Simulation summary

According to r2SCAN, Fe3Cu5 [P2/m] has a formation enthalpy of 0.28 eV atom⁻¹.